First-principles data

r2SCAN predicts that BaAu2ZnAl (I-4m2) has a quadrupole coupling size (Au) of 129 MHz and a highest NQR line (Au) of 68.7 MHz.
r2SCAN predicts that ZrAu₂Zn (Pmmn, No. 59) has a quadrupole coupling size (Au) of 30.8 MHz and a highest NQR line (Au) of 15.6 MHz.
r2SCAN predicts that Mg2AuSn (P4/mmm) has a quadrupole coupling size (Au) of 128 MHz and a highest NQR line (Au) of 64.0 MHz.
r2SCAN gives La₃Ir₃Sb₄ (I4̄3d, No. 220) a quadrupole coupling size (Ir) of 117 MHz and a highest NQR line (Ir) of 58.7 MHz.